Computed values

We ran r2SCAN on a freestanding 0.66-nm-thick (111)-oriented thin film of Rh in Fm-3m, #225 (3-layer slab at 300 K, current in the [10-1] direction) (remark: not checked against measurements) and found that its ballistic conductance per width G/W at -0.2 eV relative to the Fermi level is 18.5 G₀/nm, its ballistic conductance per width G/W at -0.1 eV relative to the Fermi level is 18.3 G₀/nm, its ballistic conductance per width G/W at +0.1 eV relative to the Fermi level is 17.0 G₀/nm and its ballistic conductance per width G/W at +0.2 eV relative to the Fermi level is 17.1 G₀/nm.
We ran PBEsol + non-self-consistent spin-orbit coupling on rescaled r2SCAN geometries on a freestanding 0.42-nm-thick (110)-oriented thin film of RhAl intermetallic in Pm-3m, #221 (2-layer slab at 300 K, current in the [001] direction) (remark: not checked against measurements) and found that its ballistic-limit G/W is 4.70 G₀/nm, its Sharvin conductance per unit area is 0.867 ×10¹⁵ S/m², its ballistic conductance per unit area relative to bulk is 1.81 and its conductivity relative to bulk at the same constant relaxation time is 1.19.
When a free-standing 0.49 nm thick (100) film of PtAl in P213 (4 atomic layers, both faces Al/Pt-terminated and cut 0.92 Å above the next Al/Pt layer, 300 K, current along the less conductive in-plane <100> axis) is calculated with PBEsol on rescaled r2SCAN geometries (remark: not checked against measurements), the ballistic conductance per width G/W at -0.2 eV relative to the Fermi level is 4.54 G₀/nm, the ballistic conductance per width G/W at -0.1 eV relative to the Fermi level is 4.87 G₀/nm, the ballistic conductance per width G/W at +0.1 eV relative to the Fermi level is 4.18 G₀/nm and the ballistic conductance per width G/W at +0.2 eV relative to the Fermi level is 4.29 G₀/nm.
When a free-standing 0.94 nm thick (10-10) film of Ru in P63/mmc (8 atomic layers, both faces Ru-terminated and cut 0.78 Å above the next layer, 300 K, current along [0001]) is calculated with PBEsol + non-self-consistent spin-orbit coupling on rescaled r2SCAN geometries (remark: not checked against measurements; functionals differ widely on its moments), the ballistic conductance per width G/W at -0.2 eV relative to the Fermi level is 12.0 G₀/nm, the ballistic conductance per width G/W at -0.1 eV relative to the Fermi level is 12.9 G₀/nm, the ballistic conductance per width G/W at +0.1 eV relative to the Fermi level is 15.3 G₀/nm and the ballistic conductance per width G/W at +0.2 eV relative to the Fermi level is 15.6 G₀/nm.